AlSCl (P21/m)
functional: LDA
computed largest spacing between adjacent energy levels near the Fermi level: 3.671 eV
computed occupied-unoccupied gap: 3.671 eV

Co4PtNi (No. 25), (110) surface plane, film 6.2 angstroms in thickness
functional: PBEsol
electron work function: 5.26 eV